{"compound": "tungsten vacancy in amorphous W2N", "system": "sample mean, one value per site", "method": "RPBE on r2SCAN geometries", "remark": "not checked against measurements; a learned potential made the glass; sites were chosen for an easy hop of the host's atom", "barrier for a neighbouring W atom to hop in [eV]": 1.60}